{"formula": "α-cristobalite SiO2(101) with a single-silanol density of 4.9 nm⁻²", "case": "band of the antisymmetric deformation of CH3 bonded to O (6 modes per cell) at the reacting site after the step Hf-O-H* + Ti(OMe)4 → Hf-O-Ti(OMe)3* + MeOH (earlier: HfCl4 binds at O-H and loses Cl as HCl, then H2O replaces the grafted group's Cl with OH, releasing HCl (three times)), slab model with a cell area of 1.6 nm²", "xc": "rev-vdW-DF2", "remark": "not checked against measurements; the product may have lower forms", "infrared intensity (per cell, field normal to the surface) [km/mol]": 8.0}